We ran transition-state theory on rev-vdW-DF2//r²SCAN+rVV10 on the reaction N-H* + RuO4 → N-RuO3(OH)* (with one of the surface's N pulled off it and onto the Ru in the product's settled form) on amine-functionalized monoclinic HfO2(001) bearing 3.8 bridging NH2 and 3.8 bridging OH groups per square nanometer (1.06 nm² cell, gas at 10 Pa) (remark: this method missed its lab check on sticking probabilities; includes a rearrangement of the surface; the slab has a lower form) and found that its Arrhenius activation energy for reaction from the adsorbed state (250 °C) is 1.43 eV, its log10 of the first-order rate constant for reaction of the adsorbed species, in s⁻¹, at 250 °C is 0.3 and its log10 of the one-way (forward) rate per site in s⁻¹ at 250 °C, with no reverse reaction is -7.2.